First-principles data

- Ca2Mn4N2AsP (Amm2): HSE06 (remark: not the ground state) highest spin moment of any atom 2.926 Bohr magnetons
- beta-cobalt pyrophosphate: mTASK highest spin moment of any atom 2.827 Bohr magnetons
- Tl₂MnSnS₄ (I-42m): HSE06 highest spin moment of any atom 4.508 Bohr magnetons
- CuCl₃ (C2/m), [001] axis strained uniaxially by -3.6%: optB88-vdW highest spin moment of any atom 0.653 Bohr magnetons
- KOsF6 (R-3m): r2SCAN highest spin moment of any atom 1.672 Bohr magnetons
- CaLa₂VO₆ (R-3): r2SCAN highest spin moment of any atom 0.828 Bohr magnetons
- Rb₂CrF₅ (P4/mmm), +1.5% equibiaxial strain in (001): LDA highest spin moment of any atom 2.924 Bohr magnetons
- CoPtF₆ (R-3), P = 3 GPa: vdW-DF-cx highest spin moment of any atom 2.637 Bohr magnetons
- GdCuO₂ (P6₃/mmc): PBEsol+D3 highest spin moment of any atom 6.970 Bohr magnetons
- Ba₂CoGe (Cm): HSE06 (remark: doubtful) highest spin moment of any atom 2.021 Bohr magnetons
- Fr2Mn2BrCl5 (Amm2), +2.4% uniaxial strain along [100]: r2SCAN (remark: not the ground state) highest spin moment of any atom 4.568 Bohr magnetons, strain-induced change in total energy 2.498 meV per atom, uniaxial normal stress (compression negative) 1.075 GPa
- barium iron tantalate (Fm-3m): PBEsol+SOC (remark: not the ground state) highest spin moment of any atom 3.966 Bohr magnetons, largest magnitude of the atomic orbital moment μL 0.025 Bohr magnetons
- K₃La₂TbS₆ (C2/m): HSE06 highest spin moment of any atom 5.900 Bohr magnetons
- FeGa2Se4 (P-42m): HSE06 (remark: not the ground state) highest spin moment of any atom 3.582 Bohr magnetons
- Fe₂Ga₂S₅ (P-3m1): HSE06 (remark: not the ground state) highest spin moment of any atom 3.630 Bohr magnetons
- GdTeF (P4/nmm): PBEsol+U highest spin moment of any atom 6.879 Bohr magnetons
- Ba2RuInO6 (Fm-3m), +1.5% biaxial strain in the (111) plane, other dimensions held: PBEsol (remark: not the ground state) highest spin moment of any atom 1.631 Bohr magnetons, strain-induced change in total energy 6.574 meV per atom, ⟨σ∥⟩ (tension positive) 4.960 GPa
- CuSnF₆ (P-1), [010] axis strained uniaxially by -4.5%: HSE06 highest spin moment of any atom 0.867 Bohr magnetons, strain-induced change in total energy 2.183 meV per atom, uniaxial normal stress (compression negative) -1.095 GPa
- WHfMoO₆ (P1): LDA (remark: not the ground state) highest spin moment of any atom 0.001 Bohr magnetons
- TiV₂O₄ (Imma): r2SCAN highest spin moment of any atom 2.182 Bohr magnetons
- Sr₂MoH₂ (Fmmm): PBEsol (remark: doubtful: two programs disagree under PBEsol) highest spin moment of any atom 3.403 Bohr magnetons
- nickel carbodiimide (R-3m), -1.5% equibiaxial strain in (0001): GAM highest spin moment of any atom 1.276 Bohr magnetons, strain-induced change in total energy 2.816 meV per atom, ⟨σ∥⟩ (tension positive) -2.496 GPa
- GdGa₃O₆ (C2/m): mBEEF highest spin moment of any atom 6.821 Bohr magnetons
- anhydrous copper nitroprusside (FeCuC₅N₆O), -1.2% equibiaxial strain in (001): DSH highest spin moment of any atom 1.116 Bohr magnetons
- Rb2MoH4Br2 (I4/mmm): r2SCAN (remark: doubtful: two programs disagree under PBEsol) highest spin moment of any atom 1.111 Bohr magnetons
- BaIrPdO₆ (P312), -0.8% equibiaxial strain in (0001): r2SCAN highest spin moment of any atom 1.216 Bohr magnetons, strain-induced change in total energy 1.201 meV per atom, ⟨σ∥⟩ (tension positive) -1.597 GPa
- K₂MnCl₄Br₂ (I4/mmm): PBEsol highest spin moment of any atom 2.820 Bohr magnetons
- Cs₂V₂Br₅Cl (Amm2): PBEsol (remark: not the ground state) highest spin moment of any atom 2.521 Bohr magnetons
- NbVF₆ (I4/mmm): HISS highest spin moment of any atom 2.445 Bohr magnetons
- Ba₂OsBiO₆ (R-3): B3LYP (remark: not the ground state) highest spin moment of any atom 1.687 Bohr magnetons
- NiRhF₆ (R-3), in the ZnRhF₆ lattice: HSE06 highest spin moment of any atom 1.813 Bohr magnetons
- copper(III) fluoride (C2/m): rVV10 highest spin moment of any atom 1.098 Bohr magnetons